First-principles data

LaSc4Al2N7 (I4mm) was studied in PET-MAD-S 1.6 (machine-learned potential), where its lowest optical phonon frequency at Γ (imaginary shown as negative) equals -182.2 1/cm.
When ZrC (Fm-3m) is measured, the formation enthalpy is -188 kJ/mol (298 K). rock-salt ZrC (Fm-3m) was studied in PBEsol+SOC (remark: doubtful: it includes the strain energy of another functional's geometry), where its formation energy per atom equals -0.93 eV/atom.
Within LDA, MgHgSe2 (P-4m2) is found to have an average volume per atom of 26.7 Å^3/atom.
ScAlN2 (P-6m2) was studied in r2SCAN, where its cell parameter a equals 3.524 Å, its cell length c equals 4.349 Å, its density equals 3.548 g/cm3, its mean NN distance equals 2.035 Å and its shortest Al nearest-neighbor distance equals 2.035 Å.
Within HSE06, a two-dimensional crystal of SnPtS4 (both in-plane lattice constants changed by +0.5%) is found to have a calculated smallest valence-to-conduction band gap at the same k-point of 2.641 eV.
TaSnSe4 (P-3m1) was studied in LDA, where its D(E) averaged from about 0.2 eV below to about 0.2 eV above EF equals 0.345 states/eV per atom.
Cd3Zn2S3Se2 (R3m) was studied in LDA (remark: doubtful: it includes the strain energy of another functional's geometry), where its formation energy per atom equals -0.68 eV/atom.
Zn6SSe5 (P3m1) was studied in PBEsol, where its average volume per atom equals 21.9 Å^3/atom.